Calculated properties

Within DFT-r2SCAN, rock-salt Al₀.₇₅Sc₀.₂₅N co-doped with 2.08 at.% Mg and 2.08 at.% Hf (cation basis) (stress-free, one quasi-random Al34Sc12HfMgN48 cell) (remark: the same calculation in r2SCAN+rVV10 missed its lab check) is found to have a relative energy with respect to the wurtzite phase of 190.3 meV per formula unit. rock salt Al0.67Sc0.33N with Zn on 2.08% of the cation sites and Hf on 2.08% of the cation sites (stress-free, one quasi-random Al30Sc16HfZnN48 cell) was studied in DFT (LDA) (remark: the same calculation in r2SCAN+rVV10 missed its lab check), where its relative energy with respect to the wurtzite phase equals 11.4 meV per formula unit. rock-salt GaN co-doped with 12.5 at.% Zn and 12.5 at.% Ge (cation basis) (stress-free, one quasi-random Ga36Zn6Ge6N48 cell) was studied in DFT-r2SCAN (remark: the same calculation in r2SCAN+rVV10 missed its lab check), where its relative energy with respect to the wurtzite phase equals 867.1 meV per formula unit. rock salt AlN with Fe on 16.7% of the cation sites (stress-free, one quasi-random Al40Fe8N48 cell) was studied in r2SCAN+rVV10 (remark: this method missed its lab check; an electronic state is unsure; a structure wasn't relaxed in its final electronic state; a structure has almost no gap, so the k-mesh may be too coarse), where its relative energy with respect to the wurtzite phase equals 291.6 meV per formula unit. Within DFT (LDA), ZB GaN containing 2.08% lithium and 4.17% silicon (cation basis) (stress-free, one quasi-random Ga45Si2LiN48 cell) (remark: not checked against measurements) is found to have a relative energy with respect to the wurtzite phase of 19.0 meV per formula unit.